DFT (PBEsol) run on Al6PAs2Sb3 in P3m1, No. 156 finished: minimum optical phonon frequency ω_min at the Γ point (imaginary modes negative) = 35.84 1/cm, κ_l,avg (300 K) = 22.22 W/mK, basal-plane (⊥ c) lattice thermal conductivity at T = 300 K = 25.98 W/mK, directionally averaged lattice thermal conductivity at 300 K without isotope scattering = 22.46 W/mK
DFT (PBEsol) run on SnBe2SiAs4 in I-4, No. 82, (110) biaxial strain, ε_∥ = +1.6%, ε_⊥ = 0 finished: minimum optical phonon frequency ω_min at the Γ point (imaginary modes negative) = 92.92 1/cm
r2SCAN+D3(BJ) run on gamma-InSe in R3m, No. 160, P = 1.5 GPa finished: minimum optical phonon frequency ω_min at the Γ point (imaginary modes negative) = 41.86 1/cm
DFT (PBEsol) run on B5AlP4As2 in P3m1, No. 156 finished: minimum optical phonon frequency ω_min at the Γ point (imaginary modes negative) = 73.31 1/cm